First-principles data

crystal; case; method; remark; result
Ta at the coincidence interface of Cu(111) with two sheets of graphene; one solute per 0.66 nm² of interface, 12:13 surface-cell match, rotation angle 16.1°, graphene under -1.5% and -1.5% in-plane strain; RPBE+D4; "the same calculation in r2SCAN missed its lab check; an idealized interface, with no sites tried inside the graphene"; Rice-Wang change in the work of separation per solute atom (negative if embrittling) (solute on the Cu fracture surface) 0.08 eV
Re at the coincidence interface of Mo(110) with two sheets of graphene; one solute atom per 1.12 nm², matched at 16:22 surface cells, rotated by 6.2°, graphene strained by -0.1% and -2.6%; RPBE+D4; "the same calculation in r2SCAN missed its lab check; an idealized interface, with no sites tried inside the graphene; its dispersion energy is unsure; its electronic state is unsure"; Rice-Wang change in the work of separation per solute atom (negative if embrittling) (solute on the graphene fracture surface) 7.57 eV